DFT results

dimerized (100) face of Si0.5Ge0.5 (2×1 reconstruction, every dimer atom singly Cl-terminated), reaction SiH2Cl2 → SiH2Cl* + Cl* (opening one of the surface's Si-Ge bonds), A = 1.22 nm², P = 10 Pa; transition-state theory on ωB97M-V//r²SCAN+rVV10 (remark: r2SCAN+rVV10 missed its lab check on sticking probabilities; a lower path may exist; one random arrangement of the alloy; with estimated vibrations); log10[k(250 °C)/s⁻¹] for the adsorbed precursor state reacting -11.1